| crystal | symmetry | system | functional | remark | defect formation energy [eV] |
|---|---|---|---|---|---|
| InAu₂PdCo | P3m1 | neutral indium-on-gold antisite (InAu) (11-fold site), 30-atom cell, from the pure elements | GGA-PBEsol | doubtful | -0.03 |